{"formula": "WNb2", "sg": "P-3m1", "xc": "DFT (LDA)", "lowest zone-center optical phonon frequency (negative if imaginary) [cm^-1]": 151.0}
{"formula": "NbOs2Al", "sg": "Fm-3m", "xc": "DFT-PBE", "lowest zone-center optical phonon frequency (negative if imaginary) [cm^-1]": 185.5}
{"formula": "MoSi2-type CuZr₂", "xc": "DFT-r2SCAN", "lowest zone-center optical phonon frequency (negative if imaginary) [cm^-1]": 127.7}
{"formula": "AlGa", "sg": "P4/mmm, tetragonal", "case": "under 2 GPa pressure", "xc": "DFT-PBE", "lowest zone-center optical phonon frequency (negative if imaginary) [cm^-1]": 134.6}
{"formula": "In₄PAs₂Sb", "sg": "Pmm2, orthorhombic", "xc": "PET-OMat-S (machine-learned potential)", "lowest zone-center optical phonon frequency (negative if imaginary) [cm^-1]": 41.73}
{"formula": "NbNiCo₂", "sg": "P4/mmm, tetragonal", "xc": "DFT-PBEsol", "lowest zone-center optical phonon frequency (negative if imaginary) [cm^-1]": 178.4}
{"formula": "antifluorite sodium selenide", "sg": "Fm3̄m, cubic", "case": "-1% isotropic strain within the (110) plane", "xc": "DFT-PBEsol", "lowest zone-center optical phonon frequency (negative if imaginary) [cm^-1]": 161.4, "mean electronic dielectric constant ε_∞": 3.966, "n_avg (long-wavelength limit, mean over directions)": 1.991}
{"formula": "LuYSc2O6", "sg": "P4/mmm", "xc": "MACE-MPA-0 (machine-learned potential)", "lowest zone-center optical phonon frequency (negative if imaginary) [cm^-1]": -225.9}
{"formula": "Mn₆ZnGaC₂", "sg": "P4/mmm, tetragonal", "xc": "MACE-MPA-0 (machine-learned potential)", "lowest zone-center optical phonon frequency (negative if imaginary) [cm^-1]": 111.5}
{"formula": "B₂NP", "sg": "P3m1, trigonal", "xc": "DFT-r2SCAN", "lowest zone-center optical phonon frequency (negative if imaginary) [cm^-1]": 286.4}
{"formula": "cubic strontium titanate", "sg": "Pm3̄m, cubic", "case": "under uniaxial strain of +3% in the [001] direction", "xc": "PET-OMat-S (machine-learned potential)", "lowest zone-center optical phonon frequency (negative if imaginary) [cm^-1]": -244.0}
{"formula": "SnWO5", "sg": "Pmc21", "xc": "PET-OMAD-S (machine-learned potential)", "lowest zone-center optical phonon frequency (negative if imaginary) [cm^-1]": 54.81}
{"formula": "Sc₃BSn", "sg": "Pm3̄m, cubic", "xc": "BLYP", "lowest zone-center optical phonon frequency (negative if imaginary) [cm^-1]": 111.4}
{"formula": "NbNi4", "sg": "I4/m", "xc": "MACE-MPA-0 (machine-learned potential)", "lowest zone-center optical phonon frequency (negative if imaginary) [cm^-1]": 157.5}
{"formula": "magnesium germanium nitride", "sg": "R3̄m, rhombohedral", "case": "-2% isotropic strain within the (0001) plane", "xc": "DFT-PBEsol", "lowest zone-center optical phonon frequency (negative if imaginary) [cm^-1]": 227.0, "mean electronic dielectric constant ε_∞": 6.090, "n_avg (long-wavelength limit, mean over directions)": 2.468, "Δn (n_e − n_o)": -0.156}
{"formula": "AgCu₅Al₂", "sg": "R3̄m, rhombohedral", "xc": "EAM (force field)", "lowest zone-center optical phonon frequency (negative if imaginary) [cm^-1]": 69.72}
{"formula": "Ge₃Si", "sg": "C2/m, monoclinic", "case": "-3% equibiaxial strain in (001), other strain components zero", "xc": "DFT-PBEsol", "lowest zone-center optical phonon frequency (negative if imaginary) [cm^-1]": 30.90}
{"formula": "Mo₂Co", "sg": "Fm3̄m, cubic", "xc": "SevenNet-0 (machine-learned potential)", "lowest zone-center optical phonon frequency (negative if imaginary) [cm^-1]": -64.90}
{"formula": "wurtzite cadmium telluride", "xc": "DFT-PBE", "lowest zone-center optical phonon frequency (negative if imaginary) [cm^-1]": 23.77}
{"formula": "WRu₂", "sg": "P3̄m1, trigonal", "xc": "PET-OMat-S (machine-learned potential)", "lowest zone-center optical phonon frequency (negative if imaginary) [cm^-1]": -101.8}
{"formula": "K6MgTe4", "sg": "P63mc", "xc": "PET-MAD-S 1.6 (machine-learned potential)", "lowest zone-center optical phonon frequency (negative if imaginary) [cm^-1]": 38.40}
{"formula": "Ge₂SiC", "sg": "Pmm2, orthorhombic", "case": "under uniaxial strain of +2% in the [010] direction", "xc": "DFT-PBE", "lowest zone-center optical phonon frequency (negative if imaginary) [cm^-1]": 128.0}
{"formula": "R8 Si", "sg": "R-3", "case": "-1% uniaxial strain along [0001]", "xc": "DFT-PBE", "lowest zone-center optical phonon frequency (negative if imaginary) [cm^-1]": 129.9}
{"formula": "TaSbO5", "sg": "Pm", "xc": "PET-OMat-S (machine-learned potential)", "lowest zone-center optical phonon frequency (negative if imaginary) [cm^-1]": 58.68}
{"formula": "hcp copper", "case": "under 3 GPa pressure", "xc": "DFT-PBE", "lowest zone-center optical phonon frequency (negative if imaginary) [cm^-1]": 119.9}
{"formula": "Sn₂Zn₂Se₃Te", "sg": "Pmmm, orthorhombic", "xc": "PET-OMat-S (machine-learned potential)", "lowest zone-center optical phonon frequency (negative if imaginary) [cm^-1]": -86.97}
{"formula": "chalcopyrite AgInS2", "sg": "I-42d", "case": "-3% biaxial strain in the (110) plane, other dimensions held", "xc": "SevenNet-l3i5 (machine-learned potential)", "lowest zone-center optical phonon frequency (negative if imaginary) [cm^-1]": 23.51}
{"formula": "Ga3AlAsSb3", "sg": "R3m", "xc": "DFT-PBEsol", "lowest zone-center optical phonon frequency (negative if imaginary) [cm^-1]": 36.49}
{"formula": "wurtzite AlAs", "sg": "P63mc", "case": "-1% biaxial strain in the (10-10) plane", "xc": "DFT-PBEsol", "lowest zone-center optical phonon frequency (negative if imaginary) [cm^-1]": 63.82}
{"formula": "AgNiSn2", "sg": "P-3m1", "xc": "PET-OMat-S (machine-learned potential)", "lowest zone-center optical phonon frequency (negative if imaginary) [cm^-1]": 87.25}
{"formula": "LiAg₂Cd", "sg": "Fm3̄m, cubic", "xc": "DFT-PBE", "lowest zone-center optical phonon frequency (negative if imaginary) [cm^-1]": 84.14}
{"formula": "zirconium germanate", "sg": "Pmn2₁, orthorhombic", "xc": "rigid-ion Morse (force field)", "lowest zone-center optical phonon frequency (negative if imaginary) [cm^-1]": 95.58}